Formula	Symmetry	Case	Theory	Remark	E_vac − E_F [eV]
(100)-oriented Ni₅Ir₄ surface	#139	7.8 Å thin film	r²SCAN+rVV10	-	4.53
(112̄0)-oriented TiZrAs₂ surface	#164	5.5 Å thin film	DFT (r2SCAN)	-	4.20
(001)-oriented La₃GeS₂ surface	#71	6.3 Å thin film	DFT (PBEsol)	-	2.37
(010)-oriented Ag₅PdBa₆ surface	#65	16.7 Å thin film	HISS	-	2.33
Y₅P₄S	-	(100)-oriented slab, slab thickness ca. 9 Å, Miller indices {310} in the underlying cubic lattice, Sc substitution at the outermost Y positions	DFT (r2SCAN)	-	3.71
(112̄0)-oriented Cu₂NiSr surface	#166	6.2 Å thin film	DFT (PBEsol)	-	3.65
(010)-oriented Rh₆Mg₅Te surface	#65	13.1 Å thin film	DFT (PBEsol)	-	4.23
(010)-oriented Sn₂Zn₂Sr surface	#11	4.5 Å thin film	r²SCAN+SOC	-	3.76
PdPt₂Ca₄	-	(0001)-oriented slab, roughly 8 angstroms thick, using the ordered phase's crystallographic axes	DFT (r2SCAN)	-	2.44
(110)-oriented CuCoTi₂ surface	#225	6.3 Å thin film	DFT (PBEsol)	-	4.06
(110)-oriented Ga₂MgCa surface	#225	4.9 Å thin film	DFT (r2SCAN)	doubtful	3.09
(101̄0)-oriented Sc₂SiTe surface	#166	4.5 Å thin film	r²SCAN+SOC	-	3.85
NbNiCuAl	F-43m	(110) surface, 8.5 Å film	r²SCAN+rVV10	-	4.73
(101)-oriented Cu₃Ag₂ surface	#139	8.2 Å thin film	DFT (PBEsol)	-	4.45
(101)-oriented Sn₂Co₂Ca surface	#139	3.9 Å thin film	BEEF-vdW	doubtful	4.44
(100)-oriented Cu₂BSe₃ surface	#36	16.4 Å thin film	DFT (r2SCAN)	-	5.45